Calculated properties

1. SrAgScTe3 in P2_1/m: r²SCAN+rVV10 ratio of bulk modulus to shear modulus 2.18, compressional wave velocity 3.36 km/s, transverse sound velocity 1.79 km/s, Debye-averaged speed of sound 2.00 km/s, Debye temperature θD 194 K, κph,min 0.41 W/m-K
2. K3CaHP2O8 in C2/m: r2SCAN meta-GGA ratio of bulk modulus to shear modulus 1.65, compressional wave velocity 6.13 km/s, transverse sound velocity 3.55 km/s, Debye-averaged speed of sound 3.94 km/s, Debye temperature θD 488 K, κph,min 1.3 W/m-K
3. PbLa3VO8 in Cmcm: r2SCAN meta-GGA ratio of bulk modulus to shear modulus 2.69, compressional wave velocity 4.77 km/s, transverse sound velocity 2.38 km/s, Debye-averaged speed of sound 2.67 km/s, Debye temperature θD 315 K, κph,min 0.83 W/m-K
4. C12H8CdN8S2 in P-1: r²SCAN+rVV10 ratio of bulk modulus to shear modulus 1.83, compressional wave velocity 3.82 km/s, transverse sound velocity 2.15 km/s, Debye-averaged speed of sound 2.39 km/s, Debye temperature θD 315 K, κph,min 0.89 W/m-K
5. MgHf4Zn in P4/mmm: r2SCAN meta-GGA (remark: metallic, and in good metals electrons carry most of the heat) ratio of bulk modulus to shear modulus 2.01, compressional wave velocity 3.74 km/s, transverse sound velocity 2.04 km/s, Debye-averaged speed of sound 2.28 km/s, Debye temperature θD 246 K, κph,min 0.57 W/m-K
6. SrHfZn4 in P6/mmm: r2SCAN meta-GGA (remark: metallic, and in good metals electrons carry most of the heat) ratio of bulk modulus to shear modulus 1.54, compressional wave velocity 4.20 km/s, transverse sound velocity 2.48 km/s, Debye-averaged speed of sound 2.75 km/s, Debye temperature θD 299 K, κph,min 0.68 W/m-K
7. CsZrPS5 in P-1: r²SCAN+rVV10 ratio of bulk modulus to shear modulus 1.80, compressional wave velocity 2.71 km/s, transverse sound velocity 1.53 km/s, Debye-averaged speed of sound 1.71 km/s, Debye temperature θD 168 K, κph,min 0.35 W/m-K
8. TiV2B in Cmcm: r2SCAN meta-GGA (remark: metallic, and in good metals electrons carry most of the heat) ratio of bulk modulus to shear modulus 2.78, compressional wave velocity 7.24 km/s, transverse sound velocity 3.57 km/s, Debye-averaged speed of sound 4.01 km/s, Debye temperature θD 518 K, κph,min 1.5 W/m-K
9. MoGaAl in P1: r2SCAN meta-GGA (remark: metallic, and in good metals electrons carry most of the heat) ratio of bulk modulus to shear modulus 1.88, compressional wave velocity 6.14 km/s, transverse sound velocity 3.42 km/s, Debye-averaged speed of sound 3.81 km/s, Debye temperature θD 459 K, κph,min 1.2 W/m-K
10. TlSnSbO6 in P4_2nm: r2SCAN meta-GGA ratio of bulk modulus to shear modulus 2.45, compressional wave velocity 6.01 km/s, transverse sound velocity 3.09 km/s, Debye-averaged speed of sound 3.46 km/s, Debye temperature θD 442 K, κph,min 1.2 W/m-K
11. Ni5Pt in P4/mmm: r2SCAN meta-GGA (remark: metallic, and in good metals electrons carry most of the heat) ratio of bulk modulus to shear modulus 2.29, compressional wave velocity 5.46 km/s, transverse sound velocity 2.87 km/s, Debye-averaged speed of sound 3.21 km/s, Debye temperature θD 423 K, κph,min 1.2 W/m-K
12. PuAs in Fm-3m: r²SCAN+rVV10 (remark: metallic, and in good metals electrons carry most of the heat) ratio of bulk modulus to shear modulus 1.46, compressional wave velocity 3.58 km/s, transverse sound velocity 2.14 km/s, Debye-averaged speed of sound 2.37 km/s, Debye temperature θD 238 K, κph,min 0.50 W/m-K
13. Pd5CuAu4 in P4/mmm: r2SCAN meta-GGA (remark: metallic, and in good metals electrons carry most of the heat) ratio of bulk modulus to shear modulus 4.00, compressional wave velocity 3.93 km/s, transverse sound velocity 1.70 km/s, Debye-averaged speed of sound 1.92 km/s, Debye temperature θD 229 K, κph,min 0.65 W/m-K
14. LaHf2Co2 in I4/mmm: r2SCAN meta-GGA (remark: metallic, and in good metals electrons carry most of the heat) ratio of bulk modulus to shear modulus 3.62, compressional wave velocity 3.83 km/s, transverse sound velocity 1.72 km/s, Debye-averaged speed of sound 1.94 km/s, Debye temperature θD 213 K, κph,min 0.55 W/m-K
15. Ge3As4 in P-43m: r2SCAN meta-GGA ratio of bulk modulus to shear modulus 1.55, compressional wave velocity 4.42 km/s, transverse sound velocity 2.60 km/s, Debye-averaged speed of sound 2.88 km/s, Debye temperature θD 300 K, κph,min 0.66 W/m-K
16. ThO2 in Fm-3m: r2SCAN meta-GGA ratio of bulk modulus to shear modulus 2.13, compressional wave velocity 5.71 km/s, transverse sound velocity 3.07 km/s, Debye-averaged speed of sound 3.43 km/s, Debye temperature θD 417 K, κph,min 1.1 W/m-K [observed: longitudinal speed of sound = 5.68 km/s (fluorite, polycrystal), transverse speed of sound = 3.12 km/s (fluorite, polycrystal), Debye temperature = 560 K]
17. Zn2MoO4(SeO3) in P2_1: r2SCAN meta-GGA ratio of bulk modulus to shear modulus 2.21, compressional wave velocity 4.08 km/s, transverse sound velocity 2.17 km/s, Debye-averaged speed of sound 2.42 km/s, Debye temperature θD 300 K, κph,min 0.81 W/m-K
18. CaSn2S4 in Pnma: r²SCAN+rVV10 ratio of bulk modulus to shear modulus 2.69, compressional wave velocity 4.24 km/s, transverse sound velocity 2.11 km/s, Debye-averaged speed of sound 2.37 km/s, Debye temperature θD 235 K, κph,min 0.52 W/m-K
19. Ir2Al8Si in C2/m: r2SCAN meta-GGA (remark: metallic, and in good metals electrons carry most of the heat) ratio of bulk modulus to shear modulus 1.66, compressional wave velocity 6.35 km/s, transverse sound velocity 3.67 km/s, Debye-averaged speed of sound 4.07 km/s, Debye temperature θD 489 K, κph,min 1.2 W/m-K
20. RhTi2Se4 in C2/m: r2SCAN meta-GGA (remark: metallic, and in good metals electrons carry most of the heat) ratio of bulk modulus to shear modulus 1.88, compressional wave velocity 4.94 km/s, transverse sound velocity 2.76 km/s, Debye-averaged speed of sound 3.07 km/s, Debye temperature θD 342 K, κph,min 0.82 W/m-K
21. AgAlSiSe4 in I-4: r²SCAN+rVV10 ratio of bulk modulus to shear modulus 2.03, compressional wave velocity 3.82 km/s, transverse sound velocity 2.08 km/s, Debye-averaged speed of sound 2.32 km/s, Debye temperature θD 239 K, κph,min 0.53 W/m-K
22. PdGeTe in P2_13: r2SCAN meta-GGA (remark: metallic, and in good metals electrons carry most of the heat) ratio of bulk modulus to shear modulus 2.26, compressional wave velocity 4.36 km/s, transverse sound velocity 2.30 km/s, Debye-averaged speed of sound 2.57 km/s, Debye temperature θD 277 K, κph,min 0.65 W/m-K
23. SrP15 in P-1: r²SCAN+rVV10 (remark: metallic, and in good metals electrons carry most of the heat) ratio of bulk modulus to shear modulus 1.70, compressional wave velocity 4.54 km/s, transverse sound velocity 2.60 km/s, Debye-averaged speed of sound 2.89 km/s, Debye temperature θD 311 K, κph,min 0.71 W/m-K
24. Ti8Ge2C3N3 in P-3m1: r2SCAN meta-GGA (remark: metallic, and in good metals electrons carry most of the heat) ratio of bulk modulus to shear modulus 1.43, compressional wave velocity 8.64 km/s, transverse sound velocity 5.19 km/s, Debye-averaged speed of sound 5.74 km/s, Debye temperature θD 760 K, κph,min 2.1 W/m-K